Computed values

r2SCAN+rVV10 gives NaPb2InCl8 (space group No. 10) a ⟨q_Bader⟩(Na) of 0.89 e, a ⟨q_Bader⟩(Pb) of 1.35 e, a ⟨q_Bader⟩(In) of 1.76 e and a ⟨q_Bader⟩(Cl) of -0.67 e.